- orthorhombic manganous oxide (MnO) [Pca2_1]: r2SCAN+U bulk modulus 112 GPa; vs observed: MnO (rocksalt (B1), Fm-3m): bulk modulus = 162 GPa (Eulerian finite-strain fit, K' = 4.8, diamond-anvil static compression)
- rhombohedral Na3Mg3Hf7TaN14 [R3]: r²SCAN bulk modulus 190 GPa
- trigonal Pt3AlO2 [P-3m1]: r²SCAN bulk modulus 241 GPa
- monoclinic Mn2VO5 [C2/c]: r2SCAN+U bulk modulus 113 GPa